Compound	Symmetry	System	Theory	AIMD crystal volume at 700 K [Å3/atom]
Na<sub>2</sub>AgSb	Cmcm, #63	temperature: 700, phases: crystal	r2SCAN+rVV10	27.36
Zr<sub>12</sub>Sn<sub>2</sub>TcSiO<sub>32</sub>	Fmm2, #42	temperature: 700, phases: crystal	r²SCAN	11.40
blue gold (AuIn<sub>2</sub>)	-	temperature: 700, phases: crystal	r²SCAN	24.77